Calculated properties

## Tl4BaSe7 (P4/mbm)
r2SCAN+rVV10 results
calculated Kane energy of the transition across the least direct gap: 0.00 eV

## WMo2O6 (P4_2/mnm)
r2SCAN+U results
calculated Kane energy of the transition across the least direct gap: 0.00 eV
calculated height of the onset of absorption above the band gap: 0.43 eV
birefringence at 589 nm: 0.109
refractive index at 589 nm: 3.38

## MnTcO3 (Pnma)
r2SCAN+U results
calculated Kane energy of the transition across the least direct gap: 0.00 eV
calculated height of the onset of absorption above the band gap: 0.50 eV
birefringence at 589 nm: 0.304
refractive index at 589 nm: 3.46

## ordered In0.5Ga0.5Se (R3m)
r2SCAN+rVV10 results
calculated Kane energy of the transition across the least direct gap: 2.55 eV

## Zn9Ga4Te11 (Pm)
r2SCAN+rVV10 results
calculated Kane energy of the transition across the least direct gap: 0.46 eV

## potassium diselenide (K2Se2) (P-62m)
r2SCAN+rVV10 results
calculated Kane energy of the transition across the least direct gap: 0.11 eV

## Dy9S8F11 (C2/m)
r2SCAN+rVV10 results
remark: 4f levels left out
calculated Kane energy of the transition across the least direct gap: 0.09 eV

## GaGeSe (P-3m1)
r2SCAN+D4 results
calculated Kane energy of the transition across the least direct gap: 0.54 eV

## K4Pr2Se3S4 (P2)
r2SCAN+rVV10 results
remark: 4f levels left out
calculated Kane energy of the transition across the least direct gap: 0.30 eV

## Ge7Se8 (Amm2)
r2SCAN meta-GGA results
calculated Kane energy of the transition across the least direct gap: 1.14 eV

## Cd2GeAs4 (Pnma)
r2SCAN+rVV10 results
calculated Kane energy of the transition across the least direct gap: 1.90 eV

## ordered Ga0.5Al1.5Te3 (Pm), gap: HSE06, wavelength: 589, thickness: 500
r2SCAN meta-GGA results
calculated Kane energy of the transition across the least direct gap: 0.06 eV

## SnMoO4 (I41/a)
r2SCAN meta-GGA results
calculated Kane energy of the transition across the least direct gap: 2.18 eV

## germanium diselenide (GeSe2) (P4_2/nmc)
r2SCAN meta-GGA results
calculated Kane energy of the transition across the least direct gap: 1.75 eV

## copper(I) phosphate (Cu3PO4) (P-3m1)
r2SCAN meta-GGA results
calculated Kane energy of the transition across the least direct gap: 0.00 eV

## Lu2ZnS4 (P3m1), gap: HSE06, wavelength: 589, thickness: 500
r2SCAN+rVV10 results
calculated Kane energy of the transition across the least direct gap: 0.35 eV